Simulation summary

SCAN gives BeZnTe2 (P-4m2) a calculated band gap of 1.98 eV.
N12 gives Ir4PtAl5 (P4/mmm) a calculated band gap of 0.00 eV.
HSE06 gives MgDyAlPb2 (P3m1) a calculated band gap of 0.00 eV.
HISS+SOC gives Na2HfSeO6 (R-3) a calculated band gap of 5.25 eV.